Rb3AlGa2Bi3H3 (space group R3, rhombohedral) by DFT-LDA (remark: doubtful: it includes the strain energy of another functional's geometry) -> ΔE_mix vs. P3m1 RbGaBiH and P3m1 RbAlBiH 2.255 meV/atom